Task: estimate the r²SCAN result for Si on As's site next to Sn on Ga's site in zinc-blende GaAs [F-43m] (charge 0, C3v symmetry, local vibrational mode: the 2nd highest of 2, mainly a stretch of Sn-Si).
Answer: harmonic wavenumber 367 cm-1, harmonic wavenumber (64-site cell, one k-point) 372 cm-1 and harmonic wavenumber (³⁰Si in place of ²⁸Si at the defect's Si) 357 cm-1